Computed values

According to r2SCAN+rVV10 and PBEsol+U, Ba2Cu2USe5 (barium copper uranium selenide) (No. 12) has a highest polar longitudinal frequency of 223 cm-1.